Calculated properties

crystal	symmetry	case	functional	remark	result
Tl₂GeTe₅(100) surface	P4/mbm, #127	-	r2SCAN	on (100), next to Te	energy barrier for dissociating gaseous H₂ on the surface (r²SCAN) 1.301 eV; energy of dissociatively adsorbed H₂ with adjacent fragments, using the r²SCAN functional 0.95 eV; DFT-r2SCAN transition-state energy for bond cleavage in H₂ 1.30 eV
Sc₆BiS₄(130) surface	Cmcm, #63	-	the study of a molecule's splitting in DFT (r²SCAN, on a path from the gas that only a learned potential relaxed)	on (130)	energy barrier for dissociating gaseous H₂ on the surface (r²SCAN) 0 eV
CeTe₂S(010) surface	Cmcm, #63	-	r2SCAN	on (010), next to Te	energy barrier for dissociating gaseous H₂ on the surface (r²SCAN) 2.37 eV
Th2Si3	P6/mmm	(0001) surface	the study of a molecule's splitting in DFT (r²SCAN, on a path from the gas that only a learned potential relaxed)	on the Th side of (0001)	energy barrier for dissociating gaseous H₂ on the surface (r²SCAN) 0 eV
Sc3Mg4Al	Immm	(001) surface	r2SCAN	on the ScMg side of (001), with the saddle 0.28 eV below the gas	energy barrier for dissociating gaseous H₂ on the surface (r²SCAN) 0 eV
MoZnTeO₆(001) surface	P2₁2₁2, #18	-	r2SCAN	on (001), next to Mo and O	energy barrier for dissociating gaseous H₂ on the surface (r²SCAN) 1.56 eV; energy of dissociatively adsorbed H₂ with adjacent fragments, using the r²SCAN functional 1.21 eV; DFT-r2SCAN transition-state energy for bond cleavage in H₂ 1.56 eV
Mn7ZnN2	P4/mmm	(001) surface	r2SCAN	on the MnZn side of (001), next to Mn	energy barrier for dissociating gaseous H₂ on the surface (r²SCAN) 0.17 eV; DFT-r2SCAN transition-state energy for bond cleavage in H₂ 0.17 eV
Ta₂ZrC₂(010) surface	Immm, #71	-	r2SCAN	on (010), with the saddle 0.10 eV below the gas	energy barrier for dissociating gaseous H₂ on the surface (r²SCAN) 0 eV
WC-type VN	P-6m2	(10-11) surface	the study of a molecule's splitting in DFT (r²SCAN, on a path from the gas that only a learned potential relaxed)	on the first side of (10−11)	energy barrier for dissociating gaseous H₂ on the surface (r²SCAN) 0 eV
zirconium germanate (ZrGeO₄)	I4₁/a, #88	(101)-oriented surface	r2SCAN	on (101), next to O and Zr	energy barrier for dissociating gaseous H₂ on the surface (r²SCAN) 0.357 eV; r²SCAN barrier height ΔE‡ for dissociating adsorbed H₂ 0.57 eV; DFT-r2SCAN transition-state energy for bond cleavage in H₂ 0.36 eV; energy of dissociatively adsorbed H₂ with adjacent fragments, using the r²SCAN functional -0.29 eV
Tl₃HgCs(001) surface	I4mm, #107	-	r2SCAN	on the second side of (001), next to Cs and Tl	energy barrier for dissociating gaseous H₂ on the surface (r²SCAN) 1.21 eV; energy of dissociatively adsorbed H₂ with adjacent fragments, using the r²SCAN functional 0.78 eV; DFT-r2SCAN transition-state energy for bond cleavage in H₂ 1.21 eV
Cu2ZnSnTe2Se2	C2	(100) surface	r2SCAN	on (100), next to Cu and Se	energy barrier for dissociating gaseous H₂ on the surface (r²SCAN) 1.662 eV; energy of dissociatively adsorbed H₂ with adjacent fragments, using the r²SCAN functional 1.52 eV; DFT-r2SCAN transition-state energy for bond cleavage in H₂ 1.66 eV
Hf3GeN	Cmcm	(130) surface	r2SCAN	on (130), with the saddle 0.25 eV below the gas	energy barrier for dissociating gaseous H₂ on the surface (r²SCAN) 0 eV
chalcopyrite magnesium silicon arsenide(102) surface	I4̄2d, #122	-	r2SCAN	on (102), nearest to As and Si	energy barrier for dissociating gaseous H₂ on the surface (r²SCAN) 0.45 eV; r²SCAN barrier height ΔE‡ for dissociating adsorbed H₂ 0.56 eV; DFT-r2SCAN transition-state energy for bond cleavage in H₂ 0.45 eV
CrB-type SrGe	Cmcm	(010) surface	r2SCAN	on (010), next to Ge and Sr	energy barrier for dissociating gaseous H₂ on the surface (r²SCAN) 0.33 eV; energy of dissociatively adsorbed H₂ with adjacent fragments, using the r²SCAN functional 0.01 eV; DFT-r2SCAN transition-state energy for bond cleavage in H₂ 0.33 eV
Y₂Ge(101̄0) surface	P6̄2m, #189	-	the study of a molecule's splitting in DFT (r²SCAN, on a path from the gas that only a learned potential relaxed)	on (10−10)	energy barrier for dissociating gaseous H₂ on the surface (r²SCAN) 0 eV
Fe5Ni7	P4/mmm	(113) surface	r2SCAN	on (113), nearest to Fe	energy barrier for dissociating gaseous H₂ on the surface (r²SCAN) 0 eV
CuIn3P2Te2	P-4m2	(110) surface	r2SCAN	on (110), next to In	energy barrier for dissociating gaseous H₂ on the surface (r²SCAN) 0.98 eV; DFT-r2SCAN transition-state energy for bond cleavage in H₂ 0.98 eV; energy of dissociatively adsorbed H₂ with adjacent fragments, using the r²SCAN functional -0.06 eV
HgAgTlSe₃(001) surface	Cm, #8	-	r2SCAN	on the Ag side of (001), next to Se	energy barrier for dissociating gaseous H₂ on the surface (r²SCAN) 1.216 eV; DFT-r2SCAN transition-state energy for bond cleavage in H₂ 1.22 eV
V10Ge3Si3	Fmm2	(001) surface	r2SCAN	on the first side of (001)	energy barrier for dissociating gaseous H₂ on the surface (r²SCAN) 0 eV
Zn₃Ti₃C(110) surface	Fd3̄m, #227	-	the study of a molecule's splitting in DFT (r²SCAN, on a path from the gas that only a learned potential relaxed)	on (110)	energy barrier for dissociating gaseous H₂ on the surface (r²SCAN) 0 eV
ScTi2N	Cmmm	(100) surface	the study of a molecule's splitting in DFT (r²SCAN, on a path from the gas that only a learned potential relaxed)	on (100)	energy barrier for dissociating gaseous H₂ on the surface (r²SCAN) 0 eV
Cu₄Zr₃Si₂(112̄1) surface	P6̄2m, #189	-	r2SCAN	on the Cu side of (11−21), with the saddle 0.41 eV below the gas	energy barrier for dissociating gaseous H₂ on the surface (r²SCAN) 0 eV
MgCu₂GeTe₄(102) surface	I4̄2m, #121	-	r2SCAN	on (102), next to Ge and Te	energy barrier for dissociating gaseous H₂ on the surface (r²SCAN) 0.865 eV; DFT-r2SCAN transition-state energy for bond cleavage in H₂ 0.87 eV; energy of dissociatively adsorbed H₂ with adjacent fragments, using the r²SCAN functional -0.02 eV
TaPd	P4/nmm	(110) surface	the study of a molecule's splitting in DFT (r²SCAN, on a path from the gas that only a learned potential relaxed)	on (110)	energy barrier for dissociating gaseous H₂ on the surface (r²SCAN) 0 eV
La2SnTe	I41/amd	(100) surface	r2SCAN	on (100), next to La and Sn	energy barrier for dissociating gaseous H₂ on the surface (r²SCAN) 0.269 eV; r²SCAN barrier height ΔE‡ for dissociating adsorbed H₂ 0.42 eV; DFT-r2SCAN transition-state energy for bond cleavage in H₂ 0.27 eV; energy of dissociatively adsorbed H₂ with adjacent fragments, using the r²SCAN functional 0.11 eV
GaY₃O(010) surface	Cmcm, #63	-	the study of a molecule's splitting in DFT (r²SCAN, on a path from the gas that only a learned potential relaxed)	on (010)	energy barrier for dissociating gaseous H₂ on the surface (r²SCAN) 0 eV
Ag2CdSiSe2S2	C2	(100) surface	r2SCAN	on (100), next to Ag and S	energy barrier for dissociating gaseous H₂ on the surface (r²SCAN) 1.484 eV; energy of dissociatively adsorbed H₂ with adjacent fragments, using the r²SCAN functional 1.38 eV; DFT-r2SCAN transition-state energy for bond cleavage in H₂ 1.48 eV